Electron transport in boron subphosphide (space group R-3m) was studied in r2SCAN + SOC, where its maximum S²σ/τ at 300 K equals 11 ×10¹⁰ W/(m K² s), its maximum S²σ/τ at 600 K equals 30 ×10¹⁰ W/(m K² s) and its maximum S²σ/τ at 900 K equals 57 ×10¹⁰ W/(m K² s). Electrons in Cu2HgSiS4 (space group I-42m) was studied in r2SCAN + SOC (remark: The undoped crystal's own electrons and holes change the coefficient by 10 μV/K or more up to 10¹⁸ per cm³ at 900 K, and the second set's often at heavier doping and lower temperature too. Those values hang on the gap, and on giving electrons and holes the same relaxation time. r2SCAN usually makes a gap too narrow. HSE06 gives these bands a gap of 1.56 eV), where its maximum S²σ/τ at 300 K equals 6.1 ×10¹⁰ W/(m K² s), its maximum S²σ/τ at 600 K equals 18 ×10¹⁰ W/(m K² s) and its maximum S²σ/τ at 900 K equals 32 ×10¹⁰ W/(m K² s). Electron transport in tetragonal barium yttrium tantalate was studied in HSE06 + SOC, where its largest ratio of power factor to scattering time at 300 K with a thermopower of at least 100 μV/K in magnitude equals 18 ×10¹⁰ W/(m K² s). P-type carriers in Y2CrO6 (space group C2/c) was studied in HSE06 + SOC, where its maximum S²σ/τ at 300 K equals 25 ×10¹⁰ W/(m K² s), its maximum S²σ/τ at 600 K equals 31 ×10¹⁰ W/(m K² s) and its maximum S²σ/τ at 900 K equals 29 ×10¹⁰ W/(m K² s). Within r2SCAN + SOC, electron transport in dibismuth triselenide (space group C2/m) (remark: The undoped crystal's own electrons and holes change the coefficient by 10 μV/K or more up to 10¹⁸ per cm³ at 600 K and up to 10¹⁹ at 900 K, and the second set's often at heavier doping and lower temperature too. Those values hang on the gap, and on giving electrons and holes the same relaxation time. r2SCAN usually makes a gap too narrow. HSE06 gives these bands a gap of 0.57 eV) is found to have a maximum S²σ/τ at 300 K of 3.8 ×10¹⁰ W/(m K² s), a maximum S²σ/τ at 600 K of 11 ×10¹⁰ W/(m K² s) and a maximum S²σ/τ at 900 K of 17 ×10¹⁰ W/(m K² s). Within HSE06 + SOC, electron transport in KHTeOF4 (space group P21) is found to have a maximum S²σ/τ at 300 K of 6.5 ×10¹⁰ W/(m K² s), a maximum S²σ/τ at 600 K of 15 ×10¹⁰ W/(m K² s) and a maximum S²σ/τ at 900 K of 19 ×10¹⁰ W/(m K² s). Electron transport in CsTmS2 (space group R-3m) was studied in HSE06 hybrid DFT, where its maximum S²σ/τ at 300 K equals 11 ×10¹⁰ W/(m K² s), its maximum S²σ/τ at 600 K equals 30 ×10¹⁰ W/(m K² s) and its maximum S²σ/τ at 900 K equals 55 ×10¹⁰ W/(m K² s). Within HSE06 + SOC, electrons in GaGeF5 (space group Immm) is found to have a maximum S²σ/τ at 300 K of 8.8 ×10¹⁰ W/(m K² s), a maximum S²σ/τ at 600 K of 24 ×10¹⁰ W/(m K² s) and a maximum S²σ/τ at 900 K of 38 ×10¹⁰ W/(m K² s). Within r2SCAN + SOC, electrons in ilmenite-type CuVO3 (space group R-3) (remark: The undoped crystal's own electrons and holes change the coefficient by 10 μV/K or more up to 10¹⁹ per cm³ at 600 K and up to 10²⁰ at 900 K, and the second set's often at heavier doping and lower temperature too. Those values hang on the gap, and on giving electrons and holes the same relaxation time. r2SCAN usually makes a gap too narrow. HSE06 gives these bands a gap of 1.43 eV) is found to have a maximum S²σ/τ at 300 K of 27 ×10¹⁰ W/(m K² s), a maximum S²σ/τ at 600 K of 37 ×10¹⁰ W/(m K² s) and a maximum S²σ/τ at 900 K of 38 ×10¹⁰ W/(m K² s). Within HSE06 + SOC, electron transport in bismuth disulfide (space group C2/m) is found to have a maximum S²σ/τ at 300 K of 12 ×10¹⁰ W/(m K² s), a maximum S²σ/τ at 600 K of 25 ×10¹⁰ W/(m K² s) and a maximum S²σ/τ at 900 K of 36 ×10¹⁰ W/(m K² s). Within r2SCAN + SOC, electron transport in MgBe2N2 (space group P-3m1) is found to have a maximum S²σ/τ at 300 K of 17 ×10¹⁰ W/(m K² s), a maximum S²σ/τ at 600 K of 41 ×10¹⁰ W/(m K² s) and a maximum S²σ/τ at 900 K of 69 ×10¹⁰ W/(m K² s). Within HSE06 + SOC, p-type carriers in Ba3Se2S (space group Immm) is found to have a largest ratio of power factor to scattering time at 300 K with a thermopower of at least 100 μV/K in magnitude of 16 ×10¹⁰ W/(m K² s).